DFT results

crystal	space group	functional	result	lab value
Cr11FeSi24	C222	DFT-r2SCAN	density 5.18 g/cm³; E_hull (compound itself excluded from the hull) 53 meV atom⁻¹; crystal binding energy relative to isolated atoms 4.52 eV atom⁻¹	-
Sr3ONF	Imm2	DFT-r2SCAN	density 4.74 g/cm³; E_hull (compound itself excluded from the hull) 16 meV atom⁻¹; crystal binding energy relative to isolated atoms 4.67 eV atom⁻¹	-
K3Y3AgMg4GaSe3S9	P1	DFT-r2SCAN	density 3.27 g/cm³; E_hull (compound itself excluded from the hull) 26 meV atom⁻¹; crystal binding energy relative to isolated atoms 4.28 eV atom⁻¹	-
Lu5MgSc5SiO18	Cm	r²SCAN0	density 6.49 g/cm³; E_hull (compound itself excluded from the hull) 125 meV atom⁻¹	-
NiAs-type magnesium selenide	-	DFT-r2SCAN	density 4.17 g/cm³; E_hull (compound itself excluded from the hull) 22 meV atom⁻¹	MgSe (phase not stated): density = 4.21 g/cm³
Na2CdSiSe4	P-42_1m	DFT-r2SCAN	density 3.68 g/cm³; E_hull (compound itself excluded from the hull) 47 meV atom⁻¹; crystal binding energy relative to isolated atoms 3.16 eV atom⁻¹	-
Ba2Sc8Mg7Zr16C19	P3m1	DFT-r2SCAN	density 4.31 g/cm³; E_hull (compound itself excluded from the hull) 35 meV atom⁻¹; crystal binding energy relative to isolated atoms 6.17 eV atom⁻¹; N(E_F) 0.36 per eV per atom	-
La11AgAl6B60	P4/mmm	DFT-r2SCAN	density 4.64 g/cm³; E_hull (compound itself excluded from the hull) 15 meV atom⁻¹; crystal binding energy relative to isolated atoms 6.21 eV atom⁻¹; N(E_F) 0.13 per eV per atom	-
AgCu2O4	C2/m	r²SCANh	density 6.14 g/cm³; E_hull (compound itself excluded from the hull) 158 meV atom⁻¹	-
bismuth cobaltite	P2_1/m	r²SCAN+U	density 8.47 g/cm³; E_hull (compound itself excluded from the hull) 22 meV atom⁻¹	-
Zn2PdO4	P4_122	DFT-r2SCAN	density 6.52 g/cm³; E_hull (compound itself excluded from the hull) -32 meV atom⁻¹; crystal binding energy relative to isolated atoms 3.79 eV atom⁻¹	-
Na2ScInS4	P2/m	DFT-r2SCAN	density 3.36 g/cm³; E_hull (compound itself excluded from the hull) 18 meV atom⁻¹; crystal binding energy relative to isolated atoms 4.09 eV atom⁻¹	-